First-principles data

crystal	space group	case	theory	remark	result
HfVO4	I-4m2	started as I-4m2	revTPSS	-	N(E) within ~0.2 eV of E_F 0.543 states/eV per atom; near-E_F spin polarization 99.60 %; maximum local spin moment 1.032 Bohr magnetons
HfW₂MoN₂	P4mm	-	LDA	-	N(E) within ~0.2 eV of E_F 0.328 states/eV per atom
SnZn3Te4	P4/mmm	at 1 GPa	r2SCAN	-	N(E) within ~0.2 eV of E_F 0.260 states/eV per atom
Ta2Sb	P63/mmc	-	PBEsol	-	N(E) within ~0.2 eV of E_F 0.768 states/eV per atom
Bi₃Se₄	R3̄m	+1.6% [11̄00] uniaxial strain	LDA	-	N(E) within ~0.2 eV of E_F 0.405 states/eV per atom; uniaxial stress (+ tensile, − compressive) -0.025 GPa
GaSb	P4/mmm	-	PBEsol	-	N(E) within ~0.2 eV of E_F 0.475 states/eV per atom; Fermi velocity averaged over the Fermi surface 10.18 10⁵ m/s
TiTaC₂	P4/mmm	with the lattice vectors of VTaC₂	PBE	-	N(E) within ~0.2 eV of E_F 0.286 states/eV per atom; Fermi velocity averaged over the Fermi surface 6.965 10⁵ m/s
ordered In₀.₈Ga₀.₂Bi	I4̄m2	with the lattice vectors of In₄GaSb₅	LDA	doubtful	N(E) within ~0.2 eV of E_F 0.062 states/eV per atom
CsCl-type GaRu	-	-	revPBE	-	N(E) within ~0.2 eV of E_F 0.975 states/eV per atom; Fermi velocity averaged over the Fermi surface 4.470 10⁵ m/s; C11 262.7 GPa
HfSiCSn	R3m	-	rVV10	-	N(E) within ~0.2 eV of E_F 0.557 states/eV per atom; Fermi velocity averaged over the Fermi surface 3.567 10⁵ m/s
ordered PbCdSeTe₀.₅S₀.₅	P4/mmm	-	rSCAN	-	N(E) within ~0.2 eV of E_F 0.148 states/eV per atom
C49 TiSi2	Cmcm	-	r2SCAN	-	N(E) within ~0.2 eV of E_F 0.237 states/eV per atom
PtPd2NiGe4	Pm	-0.5% uniaxial strain along [100]	PBE	-	N(E) within ~0.2 eV of E_F 0.326 states/eV per atom; energy relative to the unstrained structure 0.125 meV/atom; uniaxial stress (+ tensile, − compressive) -0.570 GPa
rock-salt InAs	-	-0.8% (111) biaxial strain	PBEsol	-	N(E) within ~0.2 eV of E_F 0.559 states/eV per atom; Fermi velocity averaged over the Fermi surface 8.476 10⁵ m/s; energy relative to the unstrained structure 0.938 meV/atom; average in-plane normal stress (+ tensile, − compressive) -0.824 GPa
Ti3GaN4	Pm-3m	-	LDA	-	N(E) within ~0.2 eV of E_F 0.444 states/eV per atom
MoSnSe₄	P6̄m2	with the lattice vectors of MoReSe₄	PBE+D3(BJ)	-	N(E) within ~0.2 eV of E_F 0.345 states/eV per atom